Calculated properties

r²SCAN predicts that a Zn atom (bonded to 4 O at 1.92 to 2.14 Å) in amorphous InGaZnO4 of low density (5.24 g/cm³) (defect-free, quenched sample 2) (remark: such values missed their lab check; a learned potential made the glass; the sign means little, as η is near 1) has a ⁶⁷Zn quadrupole coupling constant (C_Q) of 24.2 MHz and a η (EFG) of 0.99. DD-RSH-CAM predicts that interstitial K in α-Al2O3 in R-3c (remark: a lower state may be missing; the carriers may be the host's own; the host's gap may be too wide; this method missed its lab check) has an ε(+1/0) − E_v of 8.60 eV and an E_c − ε(+1/0) of 1.38 eV. PBE0-D3(BJ)//ωB97X-D3(BJ) predicts that gaseous W(CO)(PH3)⁻ (doublet, anion of: carbonyl(phosphine)tungsten) has a relative electronic energy of the quartet state (doublet = 0) of 0.11 eV. optB88-vdW//rev-vdW-DF2 gives the reaction CH3NH2* → CH3NH* + H* on N/Ti-terminated TiN(100) (remark: not checked against measurements) a surface reaction energy ΔE, each adsorbate in its own cell of 0.64 eV.